First-principles data

formula, case, method, remark, result
"AlN(0001), with NH2 on three in four of the top Al atoms and NH3 on the rest, carrying the product of N-H* + Ru(dmpd)2 → N-Ru(dmpd)* + Hdmpd", "H2 adsorbed, 1.00 nm² cell, gas at 10 Pa", transition-state theory on HSE06-D3(BJ)//r2SCAN+rVV10, not checked against measurements; the polar slab has an unscreened field; the precursor's own reaction is doubtful; the reference surface relaxed to a lower form, "log10 θ_mol,eq (fractional, non-reactive) at 250 °C -6.6"
bare ruthenium(0001), "reaction [C3H4F3S]* + HfCl4 → Cl* + [C3H4F3S]HfCl3 at a full inhibitor layer of CF3C2H4SH (bound by CF3C2H4SH → C3H4SF3* + ½ H2; 5.7 per nm²), less one molecule per cell,, 1.57 nm² supercell, gas pressure 10 Pa", transition-state theory on rev-vdW-DF2//r2SCAN+rVV10, "not checked against measurements; from a constrained structure, not a true saddle; the products lie above the transition state; the reference layer relaxed to a lower form; the top may be a constrained point on the way into the layer; with estimated vibrations", activation energy for reaction out of the adsorbed state from the Arrhenius equation at 250 °C 0.80 eV; base-10 logarithm of the unimolecular rate constant from the adsorbed state in s⁻¹ at 250 °C 4.7; log10 of the reactive sticking probability at 250 °C -10.3
bare TiN(100) slab, "reaction Mo(CO)6 → Mo(CO)5* + CO* at a full inhibitor layer of acetylacetone (enol) (bound by Hacac → C5H7O2* + ½ H2; 3.4 per nm²), 1.78 nm² of surface per supercell", optB88-vdW//r2SCAN+rVV10, not checked against measurements, "saddle-point energy relative to the isolated reactants 1.12 eV; change in transition-state energy on inhibition, inhibited minus uninhibited, most favourable site on each surface 1.94 eV; reaction energy before product desorption, relative to the separated reactants 0.90 eV"
amorphous SiO2 with 4.1 OH/nm², "reaction O-H* + HfCl4 → O-HfCl3* + HCl at a full inhibitor layer of benzoic acid (bound by PhCOOH + OH* → C7H5O2* + H2O; 3.4 per nm²), less one molecule per cell,, 1.45 nm² supercell, gas pressure 10 Pa", transition-state theory on r2SCAN+rVV10, not checked against measurements; one patch of a glass that a learned potential made; the slab has a lower form; with estimated vibrations, "common logarithm of the net per-site reaction rate in s⁻¹ at 150 °C, competition from other reactions ignored 0.0; common logarithm of the net per-site reaction rate in s⁻¹ at 250 °C, competition from other reactions ignored 2.4; common logarithm of the net per-site reaction rate in s⁻¹ at 350 °C, competition from other reactions ignored 2.7"
bare tungsten(110), "reaction Hf(NMe2)4 → C8H23HfN4* + H* (by C-H scission; Hf(NMe2)4 = tetrakis(dimethylamido)hafnium) at a full inhibitor layer of aniline (bound by aniline → C6H6N* + ½ H2; 2.7 per nm²), less one molecule per cell,, 1.48 nm² supercell, gas pressure 10 Pa", transition-state theory on rev-vdW-DF2//r2SCAN+rVV10, not checked against measurements; assumes that the H is carried off; with estimated vibrations, "common logarithm of the net per-site reaction rate in s⁻¹ at 150 °C, competition from other reactions ignored -3.5; common logarithm of the net per-site reaction rate in s⁻¹ at 250 °C, competition from other reactions ignored -4.1; common logarithm of the net per-site reaction rate in s⁻¹ at 350 °C, competition from other reactions ignored -4.5"
amorphous MoO3 with 4.1 OH per nm² (a model of molybdenum's native oxide), "reaction [C5H4N]H* + Hf(NMe2)4 → [C5H4N]Hf(NMe2)3* + HNMe2 (Hf(NMe2)4 = tetrakis(dimethylamido)hafnium) at a full inhibitor layer of pyridine (bound by pyridine → C5H4N* + H*; 2.0 per nm²), 1.46 nm² cell, gas at 10 Pa", transition-state theory on rev-vdW-DF2//r2SCAN+rVV10, "not checked against measurements; from a constrained structure, not a true saddle; its electronic state is in doubt; one patch of a glass that a learned potential made; with estimated vibrations", base-10 logarithm of the unimolecular rate constant from the adsorbed state in s⁻¹ at 250 °C 9.7
"non-crystalline RuO2 skin on Ru(0001) carrying 3.8 OH groups per nm² (native oxide of ruthenium, modelled)", "H2 adsorbed on a full inhibitor layer of acetic acid (bound by AcOH + OH* → C2H3O2* + H2O; 3.8 per nm²), 1.57 nm² of surface per supercell", r2SCAN+rVV10, this method missed its lab check on layers' densities and losses; one patch of a glass that a learned potential made, E_ads of the molecule (negative = bound) -0.20 eV
hydroxylated monoclinic HfO2(-111) surface with 2.3 terminal and 2.3 bridging OH groups per nm², "reaction O-[C3H9Si]* + Hf(NMe2)4 → O-Hf(NMe2)3* + [C3H9Si]NMe2 (Hf(NMe2)4 = tetrakis(dimethylamido)hafnium) at a full inhibitor layer of (dimethylamino)trimethylsilane (bound by SiMe3(NMe2) + H* → SiC3H9* + C2H7N; 3.1 per nm²), 1.31 nm² supercell, gas pressure 10 Pa", transition-state theory on rev-vdW-DF2//r2SCAN+rVV10, "not checked against measurements; from a constrained structure, not a true saddle; with estimated vibrations", activation energy for reaction out of the adsorbed state from the Arrhenius equation at 250 °C 3.70 eV; base-10 logarithm of the unimolecular rate constant from the adsorbed state in s⁻¹ at 250 °C -29.1; log10 of the reactive sticking probability at 250 °C -43.7
(0001)-oriented β-Si3N4 surface exposing 6.0 Si-H sites/nm² and 6.0 NH sites/nm², "reaction N-H* + RuCp2 → N-Ru(C5H5)* + CpH (RuCp2 = bis(cyclopentadienyl)ruthenium), 1.50 nm² of surface per supercell", HSE06-D3(BJ)//r2SCAN+rVV10, not checked against measurements; other bonds change too; the gaseous product is hardly bound there, "reaction energy before product desorption, relative to the separated reactants 2.43 eV"
amorphous InGaZnO4 with 6.9 OH/nm², "reaction Hf(OtBu)4 → Hf(OtBu)3* + OtBu* (with one of the surface's OH pulled off it and onto the Hf in the product's settled form; Hf(OtBu)4 = tetrakis(tert-butoxo)hafnium), 2.33 nm² supercell, gas pressure 10 Pa", transition-state theory on ωB97M-V//r2SCAN+rVV10, r2SCAN+rVV10 missed its lab check on sticking probabilities; a lower path may exist; includes a rearrangement of the surface; one patch of a glass that a learned potential made; the adsorbed molecule has a nearly broken bond; the slab has a lower form; with estimated vibrations, base-10 logarithm of the unimolecular rate constant from the adsorbed state in s⁻¹ at 250 °C -4.1
"hydroxylated wurtzite ZnO(0001), with 5.6 bridging OH per nm²", "reaction HfCl4 → HfCl3* + Cl* at a full inhibitor layer of aniline (bound by aniline + OH* → C6H6N* + H2O; 4.9 per nm²), less one molecule per cell,, 1.44 nm² cell, gas at 10 Pa", transition-state theory on HSE06-D3(BJ)//r2SCAN+rVV10, "not checked against measurements; from a constrained structure, not a true saddle; the polar slab has an unscreened field; the top may be a constrained point on the way into the layer; with estimated vibrations", activation energy for reaction out of the adsorbed state from the Arrhenius equation at 250 °C 1.01 eV; base-10 logarithm of the unimolecular rate constant from the adsorbed state in s⁻¹ at 250 °C 1.9; log10 of the reactive sticking probability at 250 °C -8.8
amorphous Al2O3 with 7.2 OH/nm², "reaction [C6H5N]H* + InMe3 → [C6H5N]InMe2* + CH4 (InMe3 = trimethylindium) at a full inhibitor layer of aniline (bound by aniline + OH* → C6H6N* + H2O; 4.5 per nm²), less one molecule per cell,, 1.11 nm² of surface per supercell", r2SCAN+rVV10, not checked against measurements; one patch of a glass that a learned potential made; the slab has a lower form, "saddle-point energy relative to the isolated reactants 0.34 eV; activation barrier from the adsorbed state 1.55 eV; reaction energy before product desorption, relative to the separated reactants -0.97 eV; ΔE_rxn (separated reactants → separated products) -1.07 eV"
bare molybdenum(110), "reaction Mo(CO)6 → Mo(CO)5* + CO* at a full inhibitor layer of bis(dimethylamino)dimethylsilane (bound by SiMe2(NMe2)2 → SiC6H17N2* + ½ H2; 2.0 per nm²), 1.54 nm² supercell, gas pressure 10 Pa", transition-state theory on rev-vdW-DF2//r2SCAN+rVV10, "not checked against measurements; from a constrained structure, not a true saddle; the inhibitors move aside, over an unknown barrier; the top may be a constrained point on the way into the layer; with estimated vibrations", "common logarithm of the net per-site reaction rate in s⁻¹ at 150 °C, competition from other reactions ignored -8.7; common logarithm of the net per-site reaction rate in s⁻¹ at 250 °C, competition from other reactions ignored -7.7; common logarithm of the net per-site reaction rate in s⁻¹ at 350 °C, competition from other reactions ignored -6.9"
OH-covered wurtzite CoO(0001) (5.7 bridging OH/nm²) as a model for the native oxide on Co, "reaction [C4H9S]* + Ru(tmm)(CO)3 → [C4H9S]Ru(tmm)(CO)2* + CO (Ru(tmm)(CO)3 = tricarbonyl(trimethylenemethane)ruthenium) at a full inhibitor layer of butanethiol (bound by BuSH + OH* → C4H9S* + H2O; 5.7 per nm²), 1.40 nm² supercell, gas pressure 10 Pa", transition-state theory on optB88-vdW//r2SCAN+rVV10, "not checked against measurements; from a constrained structure, not a true saddle; this method nearly closes the oxide's gap; with estimated vibrations", activation energy for reaction out of the adsorbed state from the Arrhenius equation at 250 °C 6.58 eV; base-10 logarithm of the unimolecular rate constant from the adsorbed state in s⁻¹ at 250 °C -50.4; log10 of the reactive sticking probability at 250 °C -64.2
bare copper(111), "TiBr4 adsorbed on a full inhibitor layer of aniline (bound by aniline → C6H6N* + ½ H2; 5.4 per nm²), less one molecule per cell,, 1.48 nm² of surface per supercell", transition-state theory on optB88-vdW//r2SCAN+rVV10, not checked against measurements; with estimated vibrations, log10 of the first-order rate constant for molecular desorption in s⁻¹ at 250 °C 12.5
"bare cubic TaN(100), distorted", "HfCl4 adsorbed on a full inhibitor layer of acetic acid (bound by AcOH → C2H3O2* + ½ H2; 5.2 per nm²), less one molecule per cell,, 1.54 nm² cell", r2SCAN+rVV10, not checked against measurements; its electronic state is in doubt; the ideal slab's distortion is peculiar to this cell, E_ads of the molecule (negative = bound) -3.10 eV
"β-Mo2N-type W2N(001), tetragonal, bare", "reaction Ru(tmm)(CO)3 → C7H5O3Ru* + H* (by C-H scission, on the surface's metal atoms; Ru(tmm)(CO)3 = tricarbonyl(trimethylenemethane)ruthenium), 1.46 nm² of surface per supercell", RPBE//r2SCAN+rVV10, r2SCAN+rVV10 missed its lab check on barriers; its electronic state is in doubt; the adsorbed molecule has a nearly broken bond; the slab has a lower form, activation barrier from the adsorbed state 0.61 eV
amorphous Ta2O5 with 4.7 OH per nm² after the reaction O-H* + Ru(EtCp)(NC4H4) → O-Ru(EtCp)* + pyrrole, "reaction Ru(EtCp)* + H2 → RuH* + EtCpH, 1.27 nm² of surface per supercell", ωB97M-V//r2SCAN+rVV10, not checked against measurements; a lower path may exist; one patch of a glass that a learned potential made; the slab has a lower form, activation barrier from the adsorbed state 1.65 eV; saddle-point energy relative to the isolated reactants 1.20 eV
"bare Ru(0001) versus hydroxylated wurtzite ZnO(0001), with 5.6 bridging OH per nm²", "initial uptake of bis(ethylcyclopentadienyl)ruthenium with no inhibitor, precursor partial pressure 10 Pa", transition-state theory on rev-vdW-DF2//r2SCAN+rVV10 (no better than guessing on published processes), "this method missed its lab check on sticking probabilities; first steps on ideal surfaces, not a film's selectivity; this approach missed its lab check on selectivity; uptake on Ru(0001) may be too high; uptake on ZnO may be too high", log10 of the uptake rate ratio of Ru(0001) to ZnO at 150 °C 14.5
"amorphous TiO2 with 4.1 OH per nm², carrying the product of O-H* + Ru(cymene)(chd) → O-Ru(cymene)(chd·H)*", "reaction Ru(cymene)(chd·H)* + H2 → RuH(cymene)(chd·H)* + H* (with that H on an atom that held the fragment, and then RuC16H24 leaves to the gas), 1.46 nm² cell", rev-vdW-DF2//r2SCAN+rVV10, not checked against measurements; one patch of a glass that a learned potential made, "reaction energy before product desorption, relative to the separated reactants 0.08 eV; ΔE_rxn (separated reactants → separated products) 1.39 eV; desorption energy of the gaseous by-product 1.30 eV"
"bare cubic TaN(100), distorted versus amorphous SiO2 with 4.1 OH per nm²", "initial uptake of (cyclopentadienyl)trimethoxohafnium with no inhibitor, precursor partial pressure 10 Pa", transition-state theory on rev-vdW-DF2//r2SCAN+rVV10 (no better than guessing on published processes), "this method missed its lab check on sticking probabilities; first steps on ideal surfaces, not a film's selectivity; one patch of a glass that a learned potential made; the slab has a lower form; this approach missed its lab check on selectivity; uptake on TaN(100) may be too high", "orders of magnitude in uptake-rate ratio, TaN(100) over SiO2, at 150 °C 0.0; orders of magnitude in uptake-rate ratio, TaN(100) over SiO2, at 250 °C 0.3; orders of magnitude in uptake-rate ratio, TaN(100) over SiO2, at 350 °C 1.6"
Si(100)(2×1) saturated with one NH2/H pair per dimer (all NH2 on one side of the row), "reaction MoO2Cl2 → MoOCl2* + O*, 1.18 nm² supercell, gas pressure 10 Pa", transition-state theory on r2SCAN+rVV10, "this method missed its lab check on sticking probabilities; an approximate top, which may be no true saddle; its electronic state is in doubt; with estimated vibrations", "activation energy for reaction out of the adsorbed state from the Arrhenius equation at 250 °C 0.65 eV; log10 of the first-order pre-exponential factor for reaction of the adsorbed species in s⁻¹ at 250 °C 12.8; base-10 logarithm of the unimolecular rate constant from the adsorbed state in s⁻¹ at 250 °C 6.5; decadic logarithm of the reverse reaction rate constant, k in s⁻¹, at 250 °C -5.0; log10 of the reactive sticking probability at 250 °C -1.8"
bare Pt(111), "MoO2Cl2 adsorbed on a full inhibitor layer of pyridine (bound by pyridine → C5H4N* + ½ H2; 4.2 per nm²), 1.67 nm² cell, gas at 10 Pa", transition-state theory on optB88-vdW//r2SCAN+rVV10, "not checked against measurements; the adsorbed precursor is ionized, so this holds only at about one per cell; with estimated vibrations", "log10 θ_mol,eq (fractional, non-reactive) at 400 °C -5.5"
"Ge(100)-(2×1), with one H on each dimer atom", "HfCl4 adsorbed, 1.28 nm² cell", transition-state theory on r2SCAN+rVV10, not checked against measurements, "Arrhenius activation energy of molecular desorption at 250 °C 0.45 eV; log10 of the pre-exponential for desorption of the adsorbed molecule without reaction, in s⁻¹, at 250 °C 16.3; log10 of the first-order rate constant for molecular desorption in s⁻¹ at 150 °C 10.9; log10 of the first-order rate constant for molecular desorption in s⁻¹ at 250 °C 11.9; log10 of the first-order rate constant for molecular desorption in s⁻¹ at 350 °C 12.6; log10 of the first-order rate constant for molecular desorption in s⁻¹ at 450 °C 13.1"
amorphous WO3 with 4.1 OH per nm² (a model of tungsten's native oxide), "reaction O-H* + MoO2Cl2 → O-MoO2Cl* + HCl at a full inhibitor layer of trimethoxy(propyl)silane (bound by Si(nPr)(OMe)3 + H* → SiC5H13O2* + CH4O; 2.0 per nm²), 1.46 nm² cell", optB88-vdW//r2SCAN+rVV10, "not checked against measurements; a product has no bond to the surface, and might desorb; a surface atom is drawn up, over an unknown barrier; one patch of a glass that a learned potential made", "reaction energy before product desorption, relative to the separated reactants 0.08 eV"
bare Co(0001), "reaction Ru(tmm)(CO)3 → Ru(tmm)(CO)3* (between the inhibitors; Ru(tmm)(CO)3 = tricarbonyl(trimethylenemethane)ruthenium) at a full inhibitor layer of trimethoxy(propyl)silane (bound by Si(nPr)(OMe)3 → SiC6H15O3* + ½ H2; 1.4 per nm²), 1.47 nm² cell", optB88-vdW//r2SCAN+rVV10, not checked against measurements; the top may be a constrained point on the way into the layer, saddle-point energy relative to the isolated reactants 0.06 eV; activation barrier from the adsorbed state 0.73 eV
bare tantalum(110), "Mo(CO)6 adsorbed, 1.23 nm² of surface per supercell", r2SCAN+rVV10, a bond of the adsorbed molecule is much longer than in the gas, "closest C···Ta contact, C of the molecule to Ta of the surface 2.07 angstrom; closest Mo···Ta contact, Mo of the molecule to Ta of the surface 2.81 angstrom; closest O···Ta contact, O of the molecule to Ta of the surface 2.18 angstrom; maximum fractional increase in the molecule's C-O bond length upon adsorption 22 %; net molecular charge in the adsorbed state (Bader partitioning) -4.81 e"
"Si0.5Ge0.5(100)-(2×1), with one H on each dimer atom", "B2H6 adsorbed, 1.22 nm² cell, gas at 10 Pa", transition-state theory on optB88-vdW//r2SCAN+rVV10, not checked against measurements; one random arrangement of the alloy, "log10 θ_mol,eq (fractional, non-reactive) at 250 °C -8.0"